Simulation summary

## Pt3TeSSe4, sheet, +0.8% uniaxial strain along a shortest lattice vector
PBEsol results
energy relative to the unstrained cell: 0.515 meV/atom
uniaxial stress, positive in tension: 0.544 N/m

## Cr3Si-type V₃Pt, uniaxial [001] strain of +2%
PET-OMat-S (machine-learned potential) results
energy relative to the unstrained cell: 5.131 meV/atom
uniaxial stress, positive in tension: 5.857 GPa

## ordered ZnS₀.₅Se₀.₅ (space group P3m1), (0001)-plane biaxial strain: +2%
Stillinger-Weber (force field) results
energy relative to the unstrained cell: 6.913 meV/atom
mean in-plane stress, positive in tension: 2.569 GPa

## ordered Sc₀.₆Al₀.₂Ga₀.₂N (space group Imm2), (010)-plane biaxial strain: +1.5%
r2SCAN results
energy relative to the unstrained cell: 6.331 meV/atom
mean in-plane stress, positive in tension: 6.271 GPa

## MoSe2, sheet, +3% biaxial strain in its plane
PET-OMAD-S (machine-learned potential) results
energy relative to the unstrained cell: 22.96 meV/atom
mean in-plane stress, positive in tension: 3.780 N/m

## wurtzite aluminum arsenide (space group P6₃mc), (10-10)-plane biaxial strain: -3%
GFN1-xTB (tight binding) results
energy relative to the unstrained cell: 14.60 meV/atom
mean in-plane stress, positive in tension: -3.618 GPa

## Sr₄Bi₃ (space group I-43d), +2.4% [110]/[001] shear strain
PBE results
energy relative to the unstrained cell: 0.615 meV/atom
shear stress: 0.239 GPa

## cobalt (space group Fm-3m), (110)-plane biaxial strain: +0.5%
MACE-MPA-0 (machine-learned potential) results
energy relative to the unstrained cell: 0.689 meV/atom
mean in-plane stress, positive in tension: 2.007 GPa

## NaMgAs (space group P4/nmm), (001)-plane biaxial strain: +2.4%
SevenNet-0+D3(BJ) (machine-learned potential) results
energy relative to the unstrained cell: 4.536 meV/atom
mean in-plane stress, positive in tension: 1.338 GPa

## Al4As3Sb (space group R3m), +1% biaxial strain in the (0001) plane
PBE+D3(BJ) results
energy relative to the unstrained cell: 2.208 meV/atom
mean in-plane stress, positive in tension: 1.423 GPa

## ordered Sn₀.₅Si₀.₅O₂ (space group Cmmm), +4.5% [001]/[010] shear strain
MACE-MPA-0 (machine-learned potential) results
energy relative to the unstrained cell: 5.469 meV/atom
shear stress: 3.800 GPa

## Ca₃Ag₃PAs₂ (space group P-6), (0001) biaxial strain, ε_∥ = +2.4%, ε_⊥ = 0
MACE-MPA-0 (machine-learned potential) results
energy relative to the unstrained cell: 10.59 meV/atom
mean in-plane stress, positive in tension: 3.098 GPa

## silicon-XII, (0001)-plane biaxial strain: +1%
SCC-DFTB (tight binding) results
energy relative to the unstrained cell: 2.317 meV/atom
mean in-plane stress, positive in tension: 2.026 GPa

## ScInO₃ (space group R3c), (0001)-plane biaxial strain: +1.2%
PET-MAD-S 1.6 (machine-learned potential) results
energy relative to the unstrained cell: 3.800 meV/atom
mean in-plane stress, positive in tension: 4.074 GPa

## LiNaO (space group P4/nmm), (001)-plane biaxial strain: -2.4%
PBEsol results
energy relative to the unstrained cell: 5.088 meV/atom
mean in-plane stress, positive in tension: -3.167 GPa

## Zr2GeSiO8 (space group I-4), -2% biaxial strain in the (100) plane
rigid-ion Morse (force field) results
energy relative to the unstrained cell: 12.39 meV/atom
mean in-plane stress, positive in tension: -10.05 GPa

## ordered GaAs₀.₂Sb₀.₈ (space group I-4m2), (110)-plane biaxial strain: +2%
PBE results
energy relative to the unstrained cell: 5.280 meV/atom
mean in-plane stress, positive in tension: 1.510 GPa

## α-GeTe (space group R3m), -0.8% biaxial strain in the (0001) plane
PBEsol results
energy relative to the unstrained cell: 1.154 meV/atom
mean in-plane stress, positive in tension: -0.830 GPa

## lanthanum oxyselenide (space group P-3m1), (0001) biaxial strain, ε_∥ = -3%, ε_⊥ = 0
PBE results
energy relative to the unstrained cell: 27.85 meV/atom
mean in-plane stress, positive in tension: -7.537 GPa

## ordered In₀.₅Ga₀.₅Se₀.₂₅Te₀.₇₅ (space group Pmm2), +3% [001]/[100] shear strain
MACE-MPA-0 (machine-learned potential) results
energy relative to the unstrained cell: 1.994 meV/atom
shear stress: 0.757 GPa

## wurtzite gallium(III) nitride (space group P6₃mc), (11-20)-plane biaxial strain: +3.6%
PBE results
energy relative to the unstrained cell: 34.19 meV/atom
mean in-plane stress, positive in tension: 12.19 GPa

## Zr₃NbC₄ (space group R-3m), (0001)-plane biaxial strain: -1%
SevenNet-0 (machine-learned potential) results
energy relative to the unstrained cell: 3.455 meV/atom
mean in-plane stress, positive in tension: -4.367 GPa

## ordered Sn₀.₅Ge₀.₂₅Si₀.₂₅ (space group Pm), +3.6% [010]/[100] shear strain
SevenNet-0 (machine-learned potential) results
energy relative to the unstrained cell: 1.751 meV/atom
shear stress: 0.541 GPa

## skutterudite-type NiSb₃, (110) biaxial strain, ε_∥ = -1.5%, ε_⊥ = 0
MACE-MPA-0 (machine-learned potential) results
energy relative to the unstrained cell: 6.321 meV/atom
mean in-plane stress, positive in tension: -2.850 GPa